DFT results

| compound | space group | method | remark | result |
|---|---|---|---|---|
| Sn$_{2}$In$_{2}$Ag | No. 42 | HISS | - | DOS near E$_{F}$ (about ±0.4 eV) 0.381 states/eV per atom |
| Ni$_{2}$PdMoGe$_{2}$ | No. 99 | r²SCAN | without LO-TO splitting | highest phonon wavenumber at q = 0 (without LO–TO splitting) 285 1/cm |
| HgCdMgTe$_{3}$ | No. 44 | PBEsol+D3(BJ) | doubtful: it includes the strain energy of another functional's geometry | formation enthalpy -0.34 eV per atom |
| AgIn4AlSe8 | P-42m | HSE06 | - | m$_{e}$* 0.17 m_e |
| Ga2Ge2O7 | C2/m | SevenNet-0 (machine-learned potential) | - | lowest optical phonon frequency at Γ (imaginary shown as negative) -58.62 1/cm |
| CaAgPO4 | I-4 | MACE-MPA-0 (machine-learned potential) | - | incompressibility 54 GPa |
| GaInNa$_{2}$S$_{4}$ | No. 121 | r²SCAN | - | m$_{e}$* 0.25 m_e |
| A15 PdV$_{3}$ | - | r²SCAN | - | highest phonon frequency at q = 0 for the cell used in the calculation 297.3 1/cm; Poisson's ratio (Hill) 0.317; polycrystalline longitudinal sound velocity 6.495 km s⁻¹; transverse sound velocity v$_{t}$ of the polycrystalline aggregate 3.363 km s⁻¹; Debye characteristic temperature from elastic data 468.3 K |